First-principles data

| Formula | Symmetry | System | Theory | Frequency of the lowest Γ-point optical mode (negative values denote imaginary frequencies) [cm⁻¹] |
|---|---|---|---|---|
| NaYW2O8 | I-4, #82 | on the lattice of NaBiW2O8 | HSE06 | 85.99 |
| Lu2Ti2O7 | C2/m | +1.5% uniaxial strain along [001] | r2SCAN | 102.2 |
| Na5PS | P4/mmm, #123 | - | PET-OMat-S (machine-learned potential) | 99.44 |
| Ca3W2N6 | I4/mmm | - | r2SCAN | 66.97 |